We ran RPBE + harmonic transition-state theory on rescaled r2SCAN geometries and vibrations on S interstitial migration in Mo [Im-3m] (remark: not checked against measurements; the barrier differs much at the rougher settings that chose the path; most of the impurity would be trapped at vacancies, so a measured diffusivity would be lower) and found that its log₁₀[D(100 °C)/(m² s⁻¹)] is -10.4, its log₁₀[D(400 °C)/(m² s⁻¹)] is -9.1, its log₁₀[D(800 °C)/(m² s⁻¹)] is -8.5, its diffusion E_a (local Arrhenius slope, 400 °C) is 0.22 eV and its log10 of the diffusion pre-exponential factor D_0 (m²/s) at 400 °C is -7.4. When Cl interstitial migration in Ta [Im-3m] is calculated with r2SCAN+rVV10 + harmonic transition-state theory on rescaled r2SCAN geometries and vibrations (remark: not checked against measurements; most of the impurity would be trapped at vacancies, so a measured diffusivity would be lower), the log₁₀[D(100 °C)/(m² s⁻¹)] is -21.8, the log₁₀[D(400 °C)/(m² s⁻¹)] is -15.2, the log₁₀[D(800 °C)/(m² s⁻¹)] is -12.1, the diffusion E_a (local Arrhenius slope, 400 °C) is 1.11 eV and the log10 of the diffusion pre-exponential factor D_0 (m²/s) at 400 °C is -6.8. When F interstitial migration in NTa [P-6m2] (direction of minimum diffusivity, lying in the (001) plane) is calculated with PBEsol + harmonic transition-state theory on rescaled r2SCAN geometries and vibrations (remark: not checked against measurements; a lower path may have been missed), the log₁₀[D(100 °C)/(m² s⁻¹)] is -65.2, the log₁₀[D(400 °C)/(m² s⁻¹)] is -38.8, the log₁₀[D(800 °C)/(m² s⁻¹)] is -26.6, the diffusion E_a (local Arrhenius slope, 400 °C) is 4.39 eV and the log10 of the diffusion pre-exponential factor D_0 (m²/s) at 400 °C is -6.0. When O interstitial migration in NTi2 [P4_2/mnm] (direction of minimum diffusivity, lying in the (001) plane) is calculated with r2SCAN+rVV10 + harmonic transition-state theory on rescaled r2SCAN geometries and vibrations (remark: not checked against measurements; one saddle of the network is mostly a move of host atoms, with an assumed prefactor), the log₁₀[D(100 °C)/(m² s⁻¹)] is -47.8, the log₁₀[D(400 °C)/(m² s⁻¹)] is -29.3, the log₁₀[D(800 °C)/(m² s⁻¹)] is -20.7, the diffusion E_a (local Arrhenius slope, 400 °C) is 3.07 eV and the log10 of the diffusion pre-exponential factor D_0 (m²/s) at 400 °C is -6.3.